Computed values

We ran vdW-DF-C09 on a neutral Hf vacancy (site 2 of 2) in Hf3Si (I4/mmm) (36-atom cell, Hf-rich) (remark: doubtful: it includes the strain energy of another functional's geometry) and found that its E_f is 1.30 eV. When the neutral B interstitial (B_i) in intermetallic Mg4Pt5Cu (P4/mmm) (40-atom supercell, elemental reference states) is calculated with r2SCAN+D3(BJ)-ATM (remark: doubtful: it includes the strain energy of another functional's geometry), the E_f is 0.96 eV. When a neutral As vacancy (V_As) (next to 1 As and 3 Pt) in platinum gold arsenide (Pt3AuAs8) (R-3) (24-atom supercell, elemental reference states) is calculated with DFT-PBEsol, the E_f is 2.65 eV. When a neutral Sb vacancy (V_Sb) (8-fold site) in rubidium magnesium antimonide (RbMg4Sb3) (P4/mmm) (32-atom supercell, elemental reference states) is calculated with DFT-r2SCAN, the E_f is 3.55 eV. When a neutral In vacancy (next to 1 In, 2 S and 1 Se) in In3GaSeS3 (Pm) (32-atom cell, from the pure elements) is calculated with DFT-PBEsol (remark: doubtful: it relaxed to a cell whose proportions differ from the given one's by over 8%), the E_f is 3.44 eV. We ran r2SCAN+D4 on a neutral O vacancy (V_O) (site 1 of 3) in weberite strontium pyroantimonate (44-atom supercell, elemental reference states) and found that its E_f is 4.44 eV. We ran PET-MAD-S 1.6 (machine-learned potential) on a neutral Hf antisite on the Ti site (Hf_Ti) (site 2 of 3) in hafnium titanium nitride (HfTi5N6) (P4/mmm) (48-atom supercell, elemental reference states) and found that its E_f is 0.25 eV. We ran PET-OMat-S (machine-learned potential) on a neutral Ga vacancy (V_Ga) (site 1 of 2) in Ga3AlP2As2 (Fmm2) (32-atom supercell, elemental reference states) and found that its E_f is 3.65 eV.